DFT results

crystal  space group  theory  remark  energy of formation [eV per atom]
CsMg₄Bi₃  P4/mmm  GGA-PBEsol  -  -0.38
Pt₃Se₄Te₂  C2/m  r2SCAN+rVV10  doubtful: it includes the strain energy of another functional's geometry  -0.42
RuCuAl₂  P6₃mc  HSE  -  -0.37
Zr₃V₃SiAs₂  P6̄2m  MS-PBEl  doubtful: it includes the strain energy of another functional's geometry  -0.86
TaW₂MoN₄  Pmm2  HSE  doubtful: it includes the strain energy of another functional's geometry  -0.40
SrMg3Pd2  P6/mmm  PET-OMat-S (machine-learned potential)  -  -0.52
ScHfN₂  R3̄m  GGA-PBEsol  -  -2.06
Ag₂Cu₃Al₃  R32  PET-OMAD-S (machine-learned potential)  -  -0.09
Ca₃Te₂Se  Immm  r²SCAN  -  -2.04
MgSnSe₂  R3̄m  DFT-LDA  doubtful: it includes the strain energy of another functional's geometry  -0.79
TaSi₇C₂Ge₆  Imm2  HSE  -  0.52
Li₃Te₂  P3̄m1  PBEsol+D3(BJ)  -  -0.77
SnPbAuI₇  P1  TPSS  doubtful: it includes the strain energy of another functional's geometry  -0.45
InPS₂Se₂  C2  N12  doubtful: it includes the strain energy of another functional's geometry  -0.28
Zn2Sc3InO8  R-3m  WC  doubtful: it includes the strain energy of another functional's geometry  -2.61
ordered K₀.₅Li₀.₅BO₂  I4̄  RPA@r2SCAN  -  -2.28